Simulation summary

Cu2GaScO4 (P-3m1), +1.8% shear strain between [11-20] and [0001] by PET-OMAD-S (machine-learned potential) => E(ε) − E(0) 0.224 meV atom⁻¹, shear stress 0.311 GPa
rock-salt BaSe, +1.5% biaxial strain in the (001) plane by DFT (PBEsol) => E(ε) − E(0) 4.747 meV atom⁻¹, mean in-plane normal stress in the tension-positive convention 1.388 GPa